Computed values

With LDA, we obtain for CaAl2HfO6 (Imm2) a direction-averaged hole mass mh (harmonic mean) of 1.142 m0.
With PBE, we obtain for Hf2O8SiZr (P2) (remark: doubtful) a direction-averaged hole mass mh (harmonic mean) of 3.301 m0.
Calculations on AlO4Ta (Cmc21) ((001) biaxial strain, ε∥ = +2.25%, ε⊥ = 0) with PBE (remark: doubtful) yield a direction-averaged hole mass mh (harmonic mean) of 1.193 m0.
With LDA, we obtain for Ga2N5Sc2Y (R3m) a direction-averaged hole mass mh (harmonic mean) of 0.665 m0.
Calculations on MgN2Si (R3m) (-3% (0001) biaxial strain) with rSCAN (remark: doubtful) yield a direction-averaged hole mass mh (harmonic mean) of 0.929 m0.
Calculations on Ba3O9SnTi2 (Cmmm) (sheared by +1.12% between the [010] and [100] axes) with r2SCAN (remark: doubtful) yield a direction-averaged hole mass mh (harmonic mean) of 1.250 m0.
With PBE+D3, we obtain for MgHgZn2Te4 (P-4m2) a direction-averaged hole mass mh (harmonic mean) of 0.195 m0.
Calculations on BaO2STi (P4/mmm) with GLLB-SC yield a direction-averaged hole mass mh (harmonic mean) of 0.638 m0.
Calculations on O9Pb3Ti2Zr (Pmm2) (+2% (100) biaxial strain) with PBEsol (remark: doubtful) yield a direction-averaged hole mass mh (harmonic mean) of 0.517 m0.
Calculations on beta-N4Si3 (P63/m) (uniaxial strain ∥ [0001]: +0.8%) with PBE yield a direction-averaged hole mass mh (harmonic mean) of 1.024 m0, a strain energy of 0.974 meV/atom and a uniaxial stress σ (positive in tension) of 3.801 GPa.
Calculations on ordered LiTa0.5Nb0.5O3 (C2) with WC (remark: doubtful) yield a direction-averaged hole mass mh (harmonic mean) of 1.462 m0.
Calculations on ordered W0.5Mo0.5S1.5Se0.5 (Cm) (+1.5% (100) biaxial strain) with LDA yield a direction-averaged hole mass mh (harmonic mean) of 0.634 m0.
Calculations on Al2PAs (P3m1) with PBE yield a direction-averaged hole mass mh (harmonic mean) of 0.325 m0.
Calculations on LaYNb2O8 (C2) with PBEsol (remark: doubtful) yield a direction-averaged hole mass mh (harmonic mean) of 1.720 m0.
Calculations on AgAsHgS3 (Cc) (-4.5% (001) biaxial strain) with LDA (remark: doubtful) yield a direction-averaged hole mass mh (harmonic mean) of 1.022 m0.
Calculations on Nb2Pd3Se8 (Pbam) (uniaxial strain ∥ [100]: -2.4%) with PBEsol (remark: doubtful) yield a direction-averaged hole mass mh (harmonic mean) of 0.701 m0.
With TPSS, we obtain for Mg4O8SiTi (P3m1) a direction-averaged hole mass mh (harmonic mean) of 2.971 m0.
With PBE, we obtain for cubic BaO3Ti (Pm-3m) (remark: doubtful) a direction-averaged hole mass mh (harmonic mean) of 1.149 m0.
With PBE, we obtain for BGaO3 (R-3c) (in the AlBO3 lattice) (remark: doubtful) a direction-averaged hole mass mh (harmonic mean) of 1.429 m0.
With PBE, we obtain for O6Pb2SnZr (Amm2) a direction-averaged hole mass mh (harmonic mean) of 0.696 m0.
Calculations on AlO8VZn4 (P2/m) with PBE yield a direction-averaged hole mass mh (harmonic mean) of 0.737 m0.
With PBEsol, we obtain for BBe2F2O3Rb (R32) (in the CsBe2BO3F2 lattice) a direction-averaged hole mass mh (harmonic mean) of 2.358 m0.
Calculations on ordered InGa0.5Al0.5O3 (P-6m2) (uniaxial strain ∥ [0001]: +0.8%) with SCAN (remark: doubtful) yield a direction-averaged hole mass mh (harmonic mean) of 2.071 m0.
With PBE, we obtain for c-BP a direction-averaged hole mass mh (harmonic mean) of 0.280 m0.
Calculations on cubic Br6K2Te with r2SCAN yield a direction-averaged hole mass mh (harmonic mean) of 1.494 m0.
With r2SCAN, we obtain for Si2N2O (Cmc21) (-2.4% biaxial strain in the (001) plane) (remark: doubtful) a direction-averaged hole mass mh (harmonic mean) of 4.820 m0.
With r2SCAN, we obtain for ordered Mg0.5Zn0.5O (R-3m) a direction-averaged hole mass mh (harmonic mean) of 1.116 m0.
Calculations on Y2ScInN4 (P2/m) with r2SCAN yield a direction-averaged hole mass mh (harmonic mean) of 0.455 m0.
With PBEsol, we obtain for ordered Sn0.25Ge0.75O2 (Immm) (+2.4% uniaxial deformation along [010], cell otherwise fixed) a direction-averaged hole mass mh (harmonic mean) of 1.342 m0, a strain energy of 7.010 meV/atom and a uniaxial stress σ (positive in tension) of 9.484 GPa.
With PBE+D3, we obtain for hieratite (F6K2Si) (uniaxial strain ∥ [001]: +0.8%) (remark: doubtful) a direction-averaged hole mass mh (harmonic mean) of 5.365 m0.
Calculations on cubic perovskite CaCsF3 with GLLB-SC (remark: doubtful) yield a direction-averaged hole mass mh (harmonic mean) of 2.286 m0.
Calculations on InAl3P2As2 (Pm) (+2.4% biaxial strain in the (001) plane) with PBE yield a direction-averaged hole mass mh (harmonic mean) of 0.198 m0, a strain energy of 12.07 meV/atom and an average in-plane stress (σxx + σyy)/2 (tensile > 0) of 3.330 GPa.